DFT results

BiGeTe4 (P-3m1, #164), (01-13)-oriented surface
functional: DFT-r2SCAN
surface formation energy: 0.24 J m-2

CsMoOBr3F2 (P-1, #2), (10-1)-oriented surface
functional: r2SCAN+rVV10
surface formation energy: 0.13 J m-2